{"compound": "Ti2SiC", "space_group": "P4/mmm", "system": "-0.5% strain applied along the [100] axis", "method": "DFT (r2SCAN)", "unit-cell edge length c [angstrom]": 4.768, "calculated density [g/cm^3]": 4.254, "average nearest-neighbor distance [angstrom]": 2.358, "minimum distance from C to its nearest neighbors [angstrom]": 2.358, "largest C–ligand distance in the first coordination shell [angstrom]": 2.384, "mean transverse strain ε_trans [%]": 0.128}
{"compound": "SrPdP", "space_group": "I41md", "system": "-1% strain applied along the [100] axis", "method": "DFT (r2SCAN)", "unit-cell edge length c [angstrom]": 14.47, "calculated density [g/cm^3]": 5.769, "average nearest-neighbor distance [angstrom]": 2.676, "minimum distance from Sr to its nearest neighbors [angstrom]": 3.187, "largest Sr–ligand distance in the first coordination shell [angstrom]": 3.232, "mean transverse strain ε_trans [%]": 0.275}
{"compound": "CaMg2Ag2", "space_group": "I4/mmm", "system": "+1% biaxial strain in the (100) plane", "method": "DFT (r2SCAN)", "unit-cell edge length c [angstrom]": 12.69, "calculated density [g/cm^3]": 4.316, "average nearest-neighbor distance [angstrom]": 2.878, "minimum distance from Ag to its nearest neighbors [angstrom]": 2.723, "largest Ag–ligand distance in the first coordination shell [angstrom]": 2.812}
{"compound": "LaYV2O8", "space_group": "I-4", "system": "-3% biaxial strain in the (100) plane", "method": "DFT (r2SCAN)", "unit-cell edge length c [angstrom]": 11.23, "calculated density [g/cm^3]": 5.167, "average nearest-neighbor distance [angstrom]": 1.827, "minimum distance from O to its nearest neighbors [angstrom]": 1.709, "largest O–ligand distance in the first coordination shell [angstrom]": 1.726, "ε⊥ (normal to the (100) plane) [%]": 3.239}